{"compound": "barium antimonate", "space_group": "P-31m, No. 162", "system": "calcium replacing barium, 1 out of 6", "method": "HSE", "calculated widest band gap in the vicinity of the Fermi level [eV]": 4.434, "calculated ε(lowest unoccupied) − ε(highest occupied) [eV]": 4.434}